Calculated properties

Calculations on acetylacetone (enol) adsorbed on hydroxylated β-Ga2O3(010), with 5.8 terminal OH and 5.8 bridging OH per nm² (coverage 0.73 per nm², reacted: split into C5H7O2 (on Ga) and H (on O), 1 O-H bond opened) with RPBE-D3//r2SCAN+rVV10 (remark: not checked against measurements; other products may be lower) yield an energy change on reactive adsorption of the gas-phase molecule (negative if exothermic) of -0.96 eV.

Calculations on an interstitial tungsten atom (W_i) in InN with HSE06 hybrid DFT (remark: an unsure finite-size correction; a lower state may be missing; spin-orbit coupling matters here, and is left out; a less sure level; may be too deep; less sure for a partly filled d or f shell; the guest may have taken a host atom's site; this method missed its lab check) yield an ε(6+/5+) − Ev of 0.48 eV and an Ec − ε(6+/5+) of 0.19 eV.

With rev-vdW-DF2, we obtain for TaNF3* → TaF3* + N* on ε-TaN(10-11) (N-terminated) a TS Ta···N distance (bond cleavage) of 4.91 Å, an abs(ν_imag) at the TS, rigid slab of 273 cm⁻¹, a Q_ads^TS (Bader, net) of -0.88 e and a zero-point energy correction to the forward activation energy of -0.03 eV.

Calculations on an In atom (bonded to 6 O; 3.83 Å from the defect) at an O vacancy holding one H (charge +1; as H on metal; the missing O was bonded to 2 In, 1 Ga and 1 Zn; nearest metals In at 2.1 Å, Ga at 2.1 Å, In at 2.2 Å, Zn at 2.4 Å and Zn at 3.4 Å) in amorphous In-Ga-Zn-O (In:Ga:Zn = 4:1:1) with r2SCAN meta-GGA (remark: not checked against measurements; a learned potential made the glass; without the cell's charged background, about 0.2 eV higher per unit of positive charge; with the core hole its sign may differ) yield an initial-state chemical shift of the In 1s binding energy from its mean in the defect-free film of -0.10 eV and an initial-state In 1s core-level shift (CLS) from the same atom's binding energy in the pristine structure of 0.05 eV.

Calculations on gaseous [V(SH)4]2 with PBE0-D3(BJ) (remark: a ground state's spin is unsure) yield a broken-symmetry singlet–triplet energy difference, E(BS singlet) − E(triplet) of 0.9 kJ/mol.

With r2SCAN+rVV10, we obtain for the reaction Al(PMe3)2* + 3 F* → AlF3(PMe3)2(g) at the added Al atom (originally bonded to 5 F) on α-AlF3(01-12) with one extra AlF3 formula unit (periodic surface cell, 1.92 nm² in area) (remark: not checked against measurements; a state may be metastable) an etch product desorption energy of 3.63 eV.

Calculations on Al/Co-terminated CoAl(110) with one Al atom 2.1 Å below the surface replaced by Sn with BEEF-vdW on rescaled rev-vdW-DF2 geometries (remark: the same calculation in rev-vdW-DF2 missed its lab check on pure metals) yield a substitution energy referenced to solid α-Sn and solid Al of 1.80 eV and a ΔE_seg (this site minus the equivalent site at 4.1 Å depth) of -0.20 eV.

With harmonic transition-state theory on optB88-vdW//rev-vdW-DF2, we obtain for cyclo[CH2CH2CH2CH2CH2CH]* → cyclo[CH2CH2CH2CH2CHCH]* + H* on Ir(111) (remark: the same calculation in rev-vdW-DF2 missed its lab check on barriers) a log10 kf(200 °C) in s⁻¹ of 6.9, a log10 kf(300 °C) in s⁻¹ of 8.0, a log10 kf(400 °C) in s⁻¹ of 8.9 and a log10 kb (s⁻¹ per site, unit coverages) at 300 °C of 6.9.

With rev-vdW-DF2, we obtain for HCOOH adsorbed on Ru(10-15) precovered with 0.6 cymene per nm² (1.69 nm² cell, cymene: p-cymene) (remark: this method missed its lab check on clean surfaces; an adsorbed state may be short-lived; the search may have missed a lower arrangement of the layer) an E_ads (negative if bound) of -1.37 eV.

With scalar-relativistic r2SCAN, we obtain for an isolated Ga⁰–Rh⁰ atom pair (vs. Ecm, classical scattering on the repulsive part of V(r), lowest state found) (remark: not checked against measurements) a momentum transfer cross-section σmt at a collision energy of 100 eV of 4.24 Å², a momentum transfer cross-section σmt at a collision energy of 300 eV of 2.70 Å², a momentum transfer cross-section σmt at a collision energy of 1000 eV of 1.47 Å² and a momentum transfer cross-section σmt at a collision energy of 3000 eV of 0.798 Å².

Calculations on W (Im-3m) (relaxed (112)[-1-11] shear, constant hydrostatic P = 8 GPa, stress and strain measured from the pressurized state) with r2SCAN meta-GGA yield a Cauchy shear stress at 1.4% shear strain of 2.52 GPa, a Cauchy shear stress at 3.5% shear strain of 6.19 GPa, a Cauchy shear stress at 7% shear strain of 11.7 GPa, a Cauchy shear stress at 10.5% shear strain of 16.1 GPa, a Cauchy shear stress at 14% shear strain of 19.2 GPa and a Cauchy shear stress at 17.5% shear strain of 20.2 GPa.

With rev-vdW-DF2, we obtain for the C2H4 adsorbate on the NiAl(110) slab with mixed Al–Ni termination and a pre-existing adlayer of 4.3 CN units per nm² (slab area 0.94 × 10⁻¹⁴ cm² per cell) (remark: the search may have missed a lower arrangement of the layer) a d_min(C–Ni), adsorbate C to surface Ni of 2.08 Å, a longest carbon-hydrogen bond length in the adsorbate of 1.10 Å and a d(C–C) in the adsorbate of 1.42 Å.

Calculations on a Ga atom (neighbours O at 1.82, 1.85 and 1.88 Å; H at 1.57 Å; nearest metal Ga at 2.98 Å; 1.57 Å from the defect) at interstitial H (charge -1; as H on metal; nearest metals Ga at 1.6 Å, Ga at 2.3 Å, In at 2.5 Å, Ga at 3.0 Å and Ga at 3.2 Å) in amorphous InGaZnO4 quenched at 270 K/ps with HSE06 ΔSCF on r2SCAN geometries (remark: not checked against measurements; a learned potential made the glass; usually not the lowest form at this charge; without the cell's charged background, about 0.2 eV higher per unit of positive charge) yield a ΔEB(Ga 2p) with respect to the pristine-film Ga average of -0.14 eV.

With r2SCAN meta-GGA, we obtain for a nitrogen–nitrogen defect pair (N_i–N_i) in Si (most stable configuration of each charge state) a V_rel (q = 0) of 13.4 Å3, a biaxial strain coefficient of the defect formation energy ((001) plane, tensile positive), lowest value over all orientations, charge state 0 of -203 meV/%, a max. slope of formation energy vs. (001) biaxial tensile strain across orientational variants of the defect, charge 0 of 98 meV/%, a minimum ∂E_form/∂ε over orientations, uniaxial tension along [110] with lateral relaxation, charge state 0 of -155 meV/% and a strain sensitivity of the defect formation energy under [110] uniaxial tensile stress, signed maximum over orientations (q = 0) of 83 meV/%.

Calculations on a hydrogen–hydrogen defect pair (H_i–H_i) in m-HfO2 (charge state 0) with r2SCAN meta-GGA (remark: such values missed their lab check) yield an O 1s initial-state CLS (binding-energy scale, perfect-crystal reference) of one atom at a distance of 3.1 Å from the defect centre of 0.02 eV, an O 1s initial-state CLS (binding-energy scale, perfect-crystal reference) of one atom at a distance of 4.7 Å from the defect centre of 0.07 eV and an O 1s initial-state CLS (binding-energy scale, perfect-crystal reference) of one atom at a distance of 4.8 Å from the defect centre of 0.06 eV.

Calculations on the aqueous species Sc(H3SiO4)(H2O)5²⁺ (octahedral, singlet, ligand bound by 1 O, protonated at O ×3; ligand, in any protonation state: silicate) with B3LYP-D4/C-PCM with no outer waters yield a Sc–O(ligand) bond length of 1.937 Å, a shortest scandium–water bond length of 2.157 Å and a longest Sc–water bond distance of 2.200 Å.